DFT results

## tetragonal Ru18Co2Ti9B8 in P4/mbm, tetragonal
r²SCAN results
average partial charge on titanium by Bader partitioning: 1.49 e
average partial charge on cobalt by Bader partitioning: 0.36 e
average partial charge on ruthenium by Bader partitioning: -0.67 e
average partial charge on boron by Bader partitioning: -0.25 e

## Pt2RhIn in I4/mmm
r²SCAN results
average partial charge on platinum by Bader partitioning: -0.50 e
average partial charge on rhodium by Bader partitioning: -0.03 e
average partial charge on indium by Bader partitioning: 1.02 e

## rhombohedral Al4CdAs4Se in R3m, rhombohedral
r²SCAN results
average partial charge on cadmium by Bader partitioning: 0.72 e
average partial charge on aluminum by Bader partitioning: 2.08 e
average partial charge on arsenic by Bader partitioning: -1.99 e
average partial charge on selenium by Bader partitioning: -1.09 e

## NiRhIr2 in C2/m
r²SCAN results
average partial charge on nickel by Bader partitioning: 0.33 e
average partial charge on rhodium by Bader partitioning: 0.04 e
average partial charge on iridium by Bader partitioning: -0.18 e

## orthorhombic SnSr3Br8 in C222, orthorhombic
r2SCAN+rVV10 results
average partial charge on strontium by Bader partitioning: 1.59 e
average partial charge on tin by Bader partitioning: 1.18 e
average partial charge on bromine by Bader partitioning: -0.74 e

## tetragonal ScGdSi in I4/mmm, tetragonal
r²SCAN results
average partial charge on gadolinium by Bader partitioning: 1.31 e
average partial charge on silicon by Bader partitioning: -2.30 e

## hexagonal Au6Ag2Si in P-62m, hexagonal
r²SCAN results
average partial charge on silver by Bader partitioning: 0.24 e
average partial charge on gold by Bader partitioning: -0.22 e
average partial charge on silicon by Bader partitioning: 0.86 e

## monoclinic Bi3SbS6 in P2_1/m, monoclinic
r2SCAN+rVV10 results
average partial charge on bismuth by Bader partitioning: 1.36 e
average partial charge on antimony by Bader partitioning: 1.29 e
average partial charge on sulfur by Bader partitioning: -0.89 e

## triclinic C16H14F2O3S in P1, triclinic
r2SCAN+rVV10 results
average partial charge on carbon by Bader partitioning: 0.16 e
average partial charge on hydrogen by Bader partitioning: 0.06 e
average partial charge on oxygen by Bader partitioning: -1.18 e
average partial charge on sulfur by Bader partitioning: 1.46 e
average partial charge on fluorine by Bader partitioning: -0.69 e

## orthorhombic ZnIrSc in Cmcm, orthorhombic
r²SCAN results
average partial charge on scandium by Bader partitioning: 1.62 e
average partial charge on iridium by Bader partitioning: -1.76 e
average partial charge on zinc by Bader partitioning: 0.14 e

## hexagonal plutonium trichloride in P6_3/m, hexagonal
r2SCAN+U results
average partial charge on plutonium by Bader partitioning: 2.10 e
average partial charge on chlorine by Bader partitioning: -0.70 e

## trigonal UHgTlBr6 in P-31c, trigonal
r2SCAN+U results
average partial charge on thallium by Bader partitioning: 0.75 e
average partial charge on mercury by Bader partitioning: 0.09 e
average partial charge on uranium by Bader partitioning: 2.28 e
average partial charge on bromine by Bader partitioning: -0.52 e

## SrNb5O8 in P4/m
r²SCAN results
average partial charge on strontium by Bader partitioning: 1.69 e
average partial charge on niobium by Bader partitioning: 1.74 e
average partial charge on oxygen by Bader partitioning: -1.30 e

## tetragonal PaLaN2Te in I4mm, tetragonal
r²SCAN results
average partial charge on lanthanum by Bader partitioning: 1.85 e
average partial charge on protactinium by Bader partitioning: 2.45 e
average partial charge on nitrogen by Bader partitioning: -1.56 e
average partial charge on tellurium by Bader partitioning: -1.18 e

## cubic Zn4RhLa in F-43m, cubic
r²SCAN results
average partial charge on lanthanum by Bader partitioning: 1.36 e
average partial charge on rhodium by Bader partitioning: -0.79 e
average partial charge on zinc by Bader partitioning: -0.14 e

## hexagonal Fe3Mg2Ge in P6_3/mmc, hexagonal
r²SCAN results
average partial charge on magnesium by Bader partitioning: 1.56 e
average partial charge on iron by Bader partitioning: -0.64 e
average partial charge on germanium by Bader partitioning: -1.22 e

## Ta5Nb4Fe in P4/mmm
r²SCAN results
average partial charge on tantalum by Bader partitioning: 0.07 e
average partial charge on niobium by Bader partitioning: 0.10 e
average partial charge on iron by Bader partitioning: -0.74 e

## Fe6NiP4 in P-6m2
r²SCAN results
average partial charge on iron by Bader partitioning: 0.43 e
average partial charge on nickel by Bader partitioning: 0.34 e
average partial charge on phosphorus by Bader partitioning: -0.73 e

## triclinic cobalt pyroarsenate in P-1, triclinic
r2SCAN+U results
average partial charge on cobalt by Bader partitioning: 1.49 e
average partial charge on arsenic by Bader partitioning: 2.86 e
average partial charge on oxygen by Bader partitioning: -1.24 e

## tetragonal ZnHf2Sc in I4/mmm, tetragonal
r²SCAN results
average partial charge on scandium by Bader partitioning: 1.37 e
average partial charge on hafnium by Bader partitioning: -0.06 e
average partial charge on zinc by Bader partitioning: -1.24 e

## orthorhombic PaMnSe3 in Cmcm, orthorhombic
r²SCAN results
average partial charge on manganese by Bader partitioning: 1.18 e
average partial charge on protactinium by Bader partitioning: 2.06 e
average partial charge on selenium by Bader partitioning: -1.08 e

## monoclinic GaZn2Ca2 in C2/m, monoclinic
r²SCAN results
average partial charge on calcium by Bader partitioning: 1.33 e
average partial charge on zinc by Bader partitioning: -0.89 e
average partial charge on gallium by Bader partitioning: -0.89 e

## rhombohedral Hf3CrSe8 in R-3m, rhombohedral
r2SCAN+rVV10 results
average partial charge on chromium by Bader partitioning: 1.25 e
average partial charge on hafnium by Bader partitioning: 2.06 e
average partial charge on selenium by Bader partitioning: -0.93 e

## orthorhombic ordered Ba0.5Sr0.5Si in Amm2, orthorhombic
r²SCAN results
average partial charge on barium by Bader partitioning: 1.09 e
average partial charge on strontium by Bader partitioning: 1.30 e
average partial charge on silicon by Bader partitioning: -1.20 e

## IrPtZn2 in P4/mmm
r²SCAN results
average partial charge on iridium by Bader partitioning: -0.66 e
average partial charge on platinum by Bader partitioning: -0.64 e
average partial charge on zinc by Bader partitioning: 0.65 e

## orthorhombic Zn3MgY in Cmcm, orthorhombic
r²SCAN results
average partial charge on yttrium by Bader partitioning: 1.61 e
average partial charge on magnesium by Bader partitioning: 1.45 e
average partial charge on zinc by Bader partitioning: -1.02 e

## orthorhombic lanthanum ditelluride in Immm, orthorhombic
r2SCAN+rVV10 results
average partial charge on lanthanum by Bader partitioning: 1.70 e
average partial charge on tellurium by Bader partitioning: -0.85 e

## orthorhombic AuLa6Si2 in Immm, orthorhombic
r²SCAN results
average partial charge on lanthanum by Bader partitioning: 0.88 e
average partial charge on gold by Bader partitioning: -2.15 e
average partial charge on silicon by Bader partitioning: -1.55 e

## tetragonal Sn4IrMg in I4/mcm, tetragonal
r²SCAN results
average partial charge on magnesium by Bader partitioning: 1.58 e
average partial charge on iridium by Bader partitioning: -1.53 e
average partial charge on tin by Bader partitioning: -0.01 e

## cubic Au3Nd3Sb4 in I-43d, cubic
r2SCAN+rVV10 results
average partial charge on neodymium by Bader partitioning: 1.65 e
average partial charge on gold by Bader partitioning: -1.07 e
average partial charge on antimony by Bader partitioning: -0.44 e

## Y4C2SeS in P-6m2
r²SCAN results
average partial charge on yttrium by Bader partitioning: 1.87 e
average partial charge on carbon by Bader partitioning: -2.30 e
average partial charge on selenium by Bader partitioning: -1.41 e
average partial charge on sulfur by Bader partitioning: -1.47 e

## monoclinic CrCu3Tl2F12 in C2/m, monoclinic
r2SCAN+U results
average partial charge on thallium by Bader partitioning: 0.93 e
average partial charge on copper by Bader partitioning: 1.46 e
average partial charge on chromium by Bader partitioning: 2.32 e
average partial charge on fluorine by Bader partitioning: -0.71 e